Compound  System  Theory  Remark  BDE at 0 K [eV]
gas-phase dissociation Ti(vinyl)(NMe2)3 → Ti(vinyl)(NMe2)2 + NMe2  -  B2GP-PLYP-D3(BJ)//ωB97X-D3(BJ)  not checked against measurements  3.71
the gas-phase dissociation Ta(SiH3)F4 → Ta(SiH3)F3 + F  -  CCSD(T)//ωB97X-D3(BJ)  not checked against measurements  6.02
gas-phase dissociation Hnacnac → CH3NHCCHC(CH3)NCH3 + CH3  parent molecule: N,N'-dimethyl-2,4-pentanediimine (enamine)  CCSD(T)//ωB97X-D3(BJ)  not checked against measurements  4.27
the gas-phase dissociation GaCl2(hmds) → GaCl2 + hmds  hmds: bis(trimethylsilyl)amido  B2GP-PLYP-D3(BJ)//ωB97X-D3(BJ)  not checked against measurements  4.13